Calculated properties

The step along the [-12-10] direction, of the type produced by an offcut toward (0001), on the (10-11)-oriented surface of hexagonal cobalt (Co) [P63/mmc] (monolayer-high step on the unreconstructed (30-34) vicinal surface, 14.5 Å wide terraces with closely spaced top two planes, edge termination second lowest in PBEsol energy, with 7-fold coordinated Co as its least coordinated atom) was studied in PBEsol (remark: the same calculation in r2SCAN+rVV10 missed its lab check; depends on the convention for the terraces' area, here their perpendicular projection), where its step formation energy E_step per unit cell along the step equals 288 meV and its step energy per unit length equals 117.6 meV/Å. Within LDA on rescaled PBEsol geometries, the step along [1-10] on the (110) surface of Cu [Fm-3m] (unreconstructed, one layer high, from the vicinal (7 7 -1) surface with terraces 12.5 Å wide) (remark: the same calculation in r2SCAN+rVV10 missed its lab check; not converged with the slab's thickness or the k-mesh) is found to have a step formation energy E_step per unit cell along the step of 8 meV and a step energy per unit length of 3.0 meV/Å. Within RPBE on rescaled PBEsol geometries, the [3-31]-oriented step edge on the (110) face of tungsten disilicide (WSi2) (C11b, (1×1), one-layer step, vicinal (5 4 -3) surface, terrace width w = 10.2 Å) (remark: the same calculation in r2SCAN+rVV10 missed its lab check) is found to have a step formation energy E_step per unit cell along the step of 798 meV and a step energy per unit length of 100.7 meV/Å.